BiSb5Te9, two-dimensional (2D) nanosheet, -2% uniaxial strain in its plane, at right angles to a shortest lattice vector | revPBE | computed band gap 0.73 eV